Computed values

formula & system & theory & remark & result \\
\hline
amorphous In-Ga-Zn oxide (In:Ga:Zn = 2:3:1) & Ga atom (bonded to 4 O; 3.78 Å from the defect) at an O vacancy (charge +2; the missing O was bonded to 1 In and 2 Ga; nearest metals Ga at 2.3 Å, Ga at 2.4 Å, In at 2.6 Å, Zn at 2.8 Å and Ga at 3.1 Å) & r2SCAN & such values missed their lab check; a learned potential made the glass; includes a lasting rearrangement of the glass; the sign means little, as η is near 1 & ⁷¹Ga quadrupolar coupling constant C_Q 18.1 MHz; electric-field-gradient (EFG) asymmetry η 0.91 \\
amorphous In-Ga-Zn oxide (In:Ga:Zn = 4:2:3) & Ga atom (neighbours O at 1.82, 1.87 and 1.89 Å; H at 1.58 Å; nearest metal Zn at 3.20 Å; 1.58 Å from the defect) at an O vacancy with one H 3.4 Å away (charge -1; as H on metal; the missing O was bonded to 1 In, 1 Ga and 2 Zn; the metals nearest to the vacant site are In at 1.4 Å, In at 2.1 Å, In at 2.1 Å, Zn at 3.0 Å and Ga at 3.4 Å) & HSE06 on r2SCAN geometries & such values missed their lab check; a learned potential made the glass; metals trap two of the electrons, and in HSE06 such forms are almost never as stable as charge +1 & ⁷¹Ga quadrupolar coupling constant C_Q 17.6 MHz; electric-field-gradient (EFG) asymmetry η 0.67 \\
amorphous In-Ga mixed oxide with a molar In-to-Ga ratio of 1:1 & Ga atom (bonded to 4 O; 3.70 Å from the defect) at an O vacancy holding one H (charge +1; as H on metal; the missing O was bonded to 3 Ga; nearest metals Ga at 1.7 Å, Ga at 2.0 Å, Ga at 2.3 Å, Ga at 3.3 Å and In at 3.5 Å) & HSE06 on r2SCAN geometries & such values missed their lab check; a learned potential made the glass & ⁷¹Ga quadrupolar coupling constant C_Q 16.9 MHz \\
a-Ga$_{2}$O$_{3}$ & Ga atom (neighbours O at 1.91, 1.91, 1.96 and 2.01 Å; H at 1.57 Å; nearest metal Ga at 2.77 Å; 1.57 Å from the defect) at an O vacancy with one H 2.1 Å away (charge -1; as H on metal; the missing O was bonded to 3 Ga; the metals nearest to the vacant site are Ga at 1.4 Å, Ga at 1.6 Å, Ga at 2.2 Å, Ga at 3.2 Å and Ga at 3.6 Å) & HSE06 on r2SCAN geometries & such values missed their lab check; a learned potential made the glass; metals trap two of the electrons & ⁷¹Ga quadrupolar coupling constant C_Q -21.7 MHz; electric-field-gradient (EFG) asymmetry η 0.60 \\
amorphous Ga-Zn oxide (Ga:Zn = 1:1) & Ga atom (bonded to 4 O at 1.83 to 1.88 Å) (the 2nd highest in coupling of 3 such), defect-free, quenched sample 6 & HSE06 on r2SCAN geometries & such values missed their lab check; a learned potential made the glass & ⁷¹Ga quadrupolar coupling constant C_Q -11.4 MHz \\
amorphous In-Ga mixed oxide with a molar In-to-Ga ratio of 1:2 & Ga atom (bonded to 5 O at 1.82 to 2.31 Å), sample 3, generated by quenching, no defect introduced & HSE06 on r2SCAN geometries & such values missed their lab check; a learned potential made the glass & ⁷¹Ga quadrupolar coupling constant C_Q -29.9 MHz \\
amorphous Ga-Zn oxide (Ga:Zn = 5:1) & Ga atom (bonded to 5 O; 3.15 Å from the defect) at an O vacancy (charge +2; the missing O was bonded to 3 Ga; nearest metals Ga at 1.8 Å, Ga at 2.0 Å, Ga at 2.4 Å, Ga at 3.2 Å and Ga at 3.2 Å) & LAK on r2SCAN geometries & such values missed their lab check; a learned potential made the glass & ⁷¹Ga quadrupolar coupling constant C_Q -14.6 MHz \\
amorphous In-Ga mixed oxide with a molar In-to-Ga ratio of 1:5 & Ga atom (bonded to 4 O; to 5 O without the defect; 2.01 Å from the defect) at an O vacancy (charge +2; the missing O was bonded to 1 In and 2 Ga; nearest metals In at 1.9 Å, Ga at 2.0 Å, Ga at 2.6 Å, Ga at 2.7 Å and In at 3.3 Å) & r2SCAN & such values missed their lab check; a learned potential made the glass; includes a lasting rearrangement of the glass & ⁷¹Ga quadrupolar coupling constant C_Q -9.1 MHz; electric-field-gradient (EFG) asymmetry η 0.68 \\